DFT results

tetragonal SrZnPF [P4/nmm, #129] / r2SCAN, of the electrons alone, at long wavelengths / refraction index 2.498 / Δn 0.596
Rb2Ca2W3O12 [P212121] / r2SCAN, of the electrons alone, at long wavelengths / refraction index 1.643 / Δn 0.003